First-principles data

crystal  symmetry  case  theory  remark  result
TaNbVC2  R3m  +2.25% uniaxial strain along [0001], other dimensions held  PET-OMAD-S (machine-learned potential)  -  energy relative to the unstrained cell 7.236 meV/atom; uniaxial stress, positive in tension 8.377 GPa
In4Al4P4Sb3As  R3m  +1% biaxial strain in the (0001) plane  DFT-r2SCAN  -  energy relative to the unstrained cell 2.286 meV/atom; mean in-plane stress, positive in tension 1.350 GPa
BaSrHf2O6  P4/mmm  +2.4% uniaxial strain along [001], other dimensions held  PET-OMAD-S (machine-learned potential)  -  energy relative to the unstrained cell 7.835 meV/atom; uniaxial stress, positive in tension 7.149 GPa
In3Al2P5  R3m  +2.4% uniaxial strain along [0001]  DFT-PBEsol  -  energy relative to the unstrained cell 5.048 meV/atom; uniaxial stress, positive in tension 2.916 GPa
stannite Cu2HgSnSe4  I-42m  +4.5% uniaxial strain along [001], other dimensions held  DFT-PBEsol  -  energy relative to the unstrained cell 10.76 meV/atom
chalcopyrite silver gallium selenide  -  -1.2% biaxial strain in the (001) plane  DFT-PBEsol  -  energy relative to the unstrained cell 1.271 meV/atom; mean in-plane stress, positive in tension -0.706 GPa
4H-germanium  -  +2.25% shear strain between [1-100] and [0001]  Tersoff (force field)  -  energy relative to the unstrained cell 1.913 meV/atom; shear stress 1.202 GPa
ZrTiGe2Si2  P2  -1% biaxial strain in the (001) plane  MACE-MPA-0 (machine-learned potential)  -  energy relative to the unstrained cell 2.579 meV/atom; mean in-plane stress, positive in tension -2.632 GPa
Ge3Si  P3m1  -0.75% biaxial strain in the (0001) plane  PET-OMat-S (machine-learned potential)  -  energy relative to the unstrained cell 1.328 meV/atom; mean in-plane stress, positive in tension -1.247 GPa
MgCd2HgTe4  Cm  -2.4% uniaxial strain along [001]  MACE-MPA-0 (machine-learned potential)  -  energy relative to the unstrained cell 2.290 meV/atom; uniaxial stress, positive in tension -0.818 GPa
ruthenium  -  -3% biaxial strain in the (10-10) plane  EAM (force field)  -  energy relative to the unstrained cell 68.42 meV/atom; mean in-plane stress, positive in tension -28.77 GPa
ZnTe  P63mc  -2% biaxial strain in the (0001) plane  Stillinger-Weber (force field)  -  energy relative to the unstrained cell 6.303 meV/atom; mean in-plane stress, positive in tension -1.869 GPa
Ge2InSbTe5  Cm  +3% biaxial strain in the (100) plane  SevenNet-0 (machine-learned potential)  -  energy relative to the unstrained cell 9.861 meV/atom; mean in-plane stress, positive in tension 1.470 GPa
Cd5S2SeTe2  I-4m2  -2.4% uniaxial strain along [001]  AM05  -  energy relative to the unstrained cell 1.348 meV/atom; uniaxial stress, positive in tension -0.547 GPa
hexagonal Gd2O3  P-3m1  +0.8% uniaxial strain along [0001]  rigid-ion Morse (force field)  -  energy relative to the unstrained cell 0.208 meV/atom; uniaxial stress, positive in tension 0.548 GPa
PbSrTi2O6  P4mm  -3% uniaxial strain along [110]  DFT-PBEsol  -  energy relative to the unstrained cell 8.955 meV/atom; uniaxial stress, positive in tension -7.765 GPa
IrPtNi6Si8  Pm  -1.2% biaxial strain in the (001) plane  PET-OMat-S (machine-learned potential)  -  energy relative to the unstrained cell 3.173 meV/atom; mean in-plane stress, positive in tension -3.278 GPa
AuAg2Cu2In7  P2  -3% biaxial strain in the (001) plane, other dimensions held  DFT-PBEsol  doubtful  energy relative to the unstrained cell 23.97 meV/atom
cadmium pyroantimonate  Fd-3m  -2% biaxial strain in the (001) plane  DFT-PBE  doubtful  energy relative to the unstrained cell 9.690 meV/atom
Sn4GeS3Te2  R3m  +1% biaxial strain in the (0001) plane  PET-OMAD-S (machine-learned potential)  -  energy relative to the unstrained cell 0.808 meV/atom; mean in-plane stress, positive in tension 0.507 GPa
Li16Nb2N8O  R-3  +1.6% biaxial strain in the (0001) plane  DFT-PBE  -  energy relative to the unstrained cell 2.114 meV/atom; mean in-plane stress, positive in tension 2.393 GPa
BaHgPb  C2/m  +3% biaxial strain in the (001) plane  DFT-PBEsol  -  energy relative to the unstrained cell 11.77 meV/atom; mean in-plane stress, positive in tension 1.962 GPa
In3GaSe4  P3m1  +1% biaxial strain in the (10-10) plane  PBE+D3(BJ)  -  energy relative to the unstrained cell 0.929 meV/atom; mean in-plane stress, positive in tension 0.524 GPa
BaSrW2O8  I-4  +2.25% biaxial strain in the (001) plane  DFT (LDA)  -  energy relative to the unstrained cell 6.369 meV/atom; mean in-plane stress, positive in tension 2.942 GPa
CaAg2GeO4  I-42m  +2.4% uniaxial strain along [100], other dimensions held  MACE-MPA-0 (machine-learned potential)  -  energy relative to the unstrained cell 2.616 meV/atom; uniaxial stress, positive in tension 2.164 GPa
InGaSSe  Pm  +1.5% uniaxial strain along [100]  SevenNet-l3i5+D3(BJ) (machine-learned potential)  -  energy relative to the unstrained cell 1.009 meV/atom; uniaxial stress, positive in tension 0.849 GPa
cubic lanthanum aluminate  -  -2% uniaxial strain along [001]  PBE+D3  -  energy relative to the unstrained cell 4.149 meV/atom; uniaxial stress, positive in tension -6.127 GPa
TiNbGe2Si2  C2  -0.8% biaxial strain in the (100) plane  PET-MAD-S 1.6 (machine-learned potential)  -  energy relative to the unstrained cell 2.132 meV/atom; mean in-plane stress, positive in tension -2.825 GPa
MgZnO2  P4/mmm  -3% uniaxial strain along [100]  rigid-ion Morse (force field)  -  energy relative to the unstrained cell 7.615 meV/atom; uniaxial stress, positive in tension -8.936 GPa
TiWAs2  Imm2  +1% biaxial strain in the (010) plane, other dimensions held  PET-OMat-S (machine-learned potential)  -  energy relative to the unstrained cell 3.366 meV/atom; mean in-plane stress, positive in tension 3.178 GPa
TiRuIrAl  P4mm  +3.6% biaxial strain in the (110) plane  MACE-MPA-0 (machine-learned potential)  -  energy relative to the unstrained cell 43.45 meV/atom; mean in-plane stress, positive in tension 12.34 GPa
MgZn  P63/mmc  +2.4% uniaxial strain along [0001]  MACE-MPA-0 (machine-learned potential)  -  energy relative to the unstrained cell 1.318 meV/atom; uniaxial stress, positive in tension 0.959 GPa